Calculated properties

tetragonal Ir2CoNiAl4 (space group #123) by r2SCAN meta-GGA => reflectance R at λ = 589 nm 44.51 %, index of refraction at 589 nm 2.706, imaginary refractive index (589 nm) 2.402, index of refraction at 193 nm 2.686, imaginary refractive index (193 nm) 1.835
tetragonal MgSc4Co5 (space group #123), cell parameters taken from MgV4Co5 by r2SCAN meta-GGA => reflectance R at λ = 589 nm 50.62 %, index of refraction at 589 nm 2.197, imaginary refractive index (589 nm) 2.753, index of refraction at 193 nm 1.502, imaginary refractive index (193 nm) 2.773
tetragonal MoIr3Pt4 (space group #139), cell parameters taken from MoCo3Pt4 by r2SCAN meta-GGA => reflectance R at λ = 589 nm 73.56 %, index of refraction at 589 nm 3.130, imaginary refractive index (589 nm) 5.505, index of refraction at 193 nm 1.089, imaginary refractive index (193 nm) 2.090
orthorhombic PdPt2AgO6 (space group #65), (001) in-plane biaxial strain of +2.4% by r2SCAN meta-GGA => reflectance R at λ = 589 nm 38.54 %, index of refraction at 589 nm 3.602, imaginary refractive index (589 nm) 1.505, index of refraction at 193 nm 1.640, imaginary refractive index (193 nm) 1.479
orthorhombic Hf2NbB4 (space group #71) by TPSS => reflectance R at λ = 589 nm 52.42 %, index of refraction at 589 nm 3.374, imaginary refractive index (589 nm) 3.038, index of refraction at 193 nm 2.115, imaginary refractive index (193 nm) 2.040
tetragonal Ti2Pt2In (space group #127) by OFR2 => reflectance R at λ = 589 nm 57.07 %, imaginary refractive index (589 nm) 3.510, index of refraction at 193 nm 1.112, imaginary refractive index (193 nm) 2.402
hexagonal RuB (ruthenium monoboride) (space group #187) by DFT (PBEsol) => reflectance R at λ = 589 nm 44.57 %, index of refraction at 589 nm 3.591, imaginary refractive index (589 nm) 2.199, index of refraction at 193 nm 2.352, imaginary refractive index (193 nm) 2.067
Cu2NiAl3 (space group P4/mmm) by WC => reflectance R at λ = 589 nm 66.61 %, index of refraction at 589 nm 2.730, imaginary refractive index (589 nm) 4.335, index of refraction at 193 nm 1.182, imaginary refractive index (193 nm) 2.190
tetragonal TaRhAu (space group #107), -3.6% biaxial strain in (001), no Poisson relaxation by r2SCAN meta-GGA => reflectance R at λ = 589 nm 45.04 %, index of refraction at 589 nm 4.291, imaginary refractive index (589 nm) 1.798, index of refraction at 193 nm 1.546, imaginary refractive index (193 nm) 2.511
tetragonal Nb7Sn (space group #139) by DFT (PBEsol) => reflectance R at λ = 589 nm 58.37 %, index of refraction at 589 nm 2.792, imaginary refractive index (589 nm) 3.528, index of refraction at 193 nm 1.072, imaginary refractive index (193 nm) 2.571
Cu2ZnSnSe4 (space group Pmn21) by BEEF-vdW => reflectance R at λ = 589 nm 29.74 %, index of refraction at 589 nm 3.143, imaginary refractive index (589 nm) 0.854, index of refraction at 193 nm 1.873, imaginary refractive index (193 nm) 2.157
tetragonal BaYPdNiO5 (space group #99) by DFT (PBEsol) => reflectance R at λ = 589 nm 45.08 %, index of refraction at 589 nm 1.944, imaginary refractive index (589 nm) 2.343, index of refraction at 193 nm 2.000, imaginary refractive index (193 nm) 1.000
Cr3RuAl4 (space group P4/mmm) by DFT (PBEsol) => reflectance R at λ = 589 nm 52.15 %, index of refraction at 589 nm 3.270, imaginary refractive index (589 nm) 3.017, index of refraction at 193 nm 2.691, imaginary refractive index (193 nm) 1.907
tetragonal Mn7Ru (space group #139) by DFT (PBEsol) (remark: not the ground state; doubtful) => reflectance R at λ = 589 nm 66.42 %, index of refraction at 589 nm 3.764, imaginary refractive index (589 nm) 4.705, index of refraction at 193 nm 0.739, imaginary refractive index (193 nm) 2.389
InSb (space group Cmcm), at 1 GPa by DFT (PBEsol) => reflectance R at λ = 589 nm 77.93 %, index of refraction at 589 nm 2.913, imaginary refractive index (589 nm) 6.123, index of refraction at 193 nm 0.531, imaginary refractive index (193 nm) 2.202; vs lab value: InSb (F-43m) at ambient pressure: refractive index 3.96 (298 K)
tetragonal GeSe (germanium selenide) (space group #139) by r²SCAN+rVV10 => reflectance R at λ = 589 nm 71.75 %, imaginary refractive index (589 nm) 5.995, index of refraction at 193 nm 0.758, imaginary refractive index (193 nm) 1.314; vs lab value: GeSe (Pnma): refractive index 4.25 (at 589 nm)
hexagonal PbRhO3 (space group #194), cell parameters taken from BaRhO3 by DFT (PBEsol) => reflectance R at λ = 589 nm 25.53 %, index of refraction at 589 nm 2.745, imaginary refractive index (589 nm) 0.848, index of refraction at 193 nm 1.385
tetragonal Pt3AgCd2 (space group #123), cell parameters taken from Pt3AgZn2 by r2SCAN meta-GGA => reflectance R at λ = 589 nm 58.47 %, index of refraction at 589 nm 2.552, imaginary refractive index (589 nm) 3.458, index of refraction at 193 nm 1.489, imaginary refractive index (193 nm) 1.555
tetragonal PdIn2F5 (space group #123), (001) in-plane biaxial strain of -1% by r2SCAN meta-GGA (remark: doubtful: the k-mesh, or the interpolation on it, may be too coarse) => reflectance R at λ = 589 nm 3.642 %, index of refraction at 589 nm 1.467, imaginary refractive index (589 nm) 0.060
BaCoO2 (space group P4/nmm) by r2SCAN meta-GGA (remark: not the ground state) => reflectance R at λ = 589 nm 9.863 %, index of refraction at 589 nm 1.909, imaginary refractive index (589 nm) 0.100, index of refraction at 193 nm 2.084, imaginary refractive index (193 nm) 0.874
orthorhombic CaCdCu4O6 (space group #25), +1% biaxial strain in (001), no Poisson relaxation by DFT (PBEsol) => reflectance R at λ = 589 nm 26.14 %, index of refraction at 589 nm 1.859, imaginary refractive index (589 nm) 1.376, index of refraction at 193 nm 1.725, imaginary refractive index (193 nm) 1.092
orthorhombic WTe2 (tungsten ditelluride) (space group #64) by r²SCAN+rVV10 => reflectance R at λ = 589 nm 51.83 %, index of refraction at 589 nm 3.392, imaginary refractive index (589 nm) 2.980, index of refraction at 193 nm 1.723, imaginary refractive index (193 nm) 1.958
GeMg4O5 (space group I4/mmm), at 10 GPa by DFT (PBEsol) (remark: doubtful) => reflectance R at λ = 589 nm 14.46 %, imaginary refractive index (589 nm) 0.476
monoclinic HfTa2Pt2S10 (space group #12), 4.5 GPa by r2SCAN meta-GGA => reflectance R at λ = 589 nm 39.48 %, index of refraction at 589 nm 3.389, imaginary refractive index (589 nm) 1.771, index of refraction at 193 nm 2.103, imaginary refractive index (193 nm) 1.681